sX-LDA gives PbHgSrBa (space group F-43m) (remark: doubtful: the gap is so narrow that the bands may be crossed or inverted) a computed VBM–CBM gap of 0.09 eV.
MACE-MPA-0 (machine-learned potential) gives Ca2BiNbO6 (space group C2/m) a volume of 14.4 Å3/atom.
r2SCAN+D3(BJ) gives AmNTe (space group P4/nmm) an enthalpy of formation of -0.96 eV/atom.
Experimentally, As2O3 (isotropic, octahedral form, Fd-3m) at ambient pressure has a refractive index of 1.755 (at 589 nm, made by sublimation). DFT-r2SCAN predicts that diarsenic trioxide (As2O3) (space group P63mc) (at 12 GPa) has a strong-absorption edge at α = 10 × 10⁴ cm⁻¹ of 2.918 eV, an optical reflectivity at a wavelength of 589 nm of 26.54 %, a 589 nm refractive index of 3.113, an imaginary part of the refractive index at 589 nm of 0.182, a 193 nm refractive index of 2.322 and an imaginary part of the refractive index at 193 nm of 2.061.